[r2SCAN] Co substituting for Al at the coincidence interface of Al3Sc(111) with Ti(0001), most stable site, one solute atom per 0.87 nm², matched at 1:4 surface cells, rotated by 0°, Ti strained by -1.6% and -1.6% (remark: an idealized interface, with no sites tried inside the Ti): nearest Al neighbour distance from the Co solute = 2.77 Å, nearest Sc neighbour distance from the Co solute = 2.80 Å, Hirshfeld magnetic moment on the Co solute atom = 1.64 Bohr magnetons, cobalt solute atomic volume from Voronoi analysis = 16.1 Å³
[r2SCAN] Co substituting for Al at the coincidence interface of Al-terminated θ-CuAl2(001) with N-terminated WC-type TaN(0001), most stable site, one solute atom per 1.08 nm², matched at 3:15 surface cells, rotated by 15°, TaN strained by 0.1% and -3.7% (remark: an idealized interface, with no sites tried inside the TaN): nearest Al neighbour distance from the Co solute = 2.44 Å, nearest Cu neighbour distance from the Co solute = 2.51 Å, atoms-in-molecules (AIM) charge of the Co solute atom = -1.68 e, Hirshfeld magnetic moment on the Co solute atom = 0.88 Bohr magnetons, cobalt solute atomic volume from Voronoi analysis = 14.0 Å³